Computed values

crystal	symmetry	method	B_0 [GPa]
cubic Co6Sn2N	No. 225	r²SCAN	185